According to PET-OMat-S (machine-learned potential), rhombohedral NiPd2Sn4 (R-3m) (+3% axial strain in the [1-100] direction) has an energy relative to the unstrained cell of 2.530 meV/atom and a uniaxial stress, positive in tension of 1.291 GPa. According to PBEsol+SOC, cubic CMn8 (Fm-3m) (remark: doubtful) has a density of states within about 0.2 eV of the Fermi level of 1.031 states/eV per atom, a largest spin moment on one atom of 1.994 μB and a largest orbital moment on one atom, in size of 0.010 μB.